Simulation summary

| Compound | Symmetry | Case | Method | Volume [Å³/atom] |
|---|---|---|---|---|
| Sn₂NiMgO₆ | R3, #146 | without spin polarization | DFT-r2SCAN | 11.2 |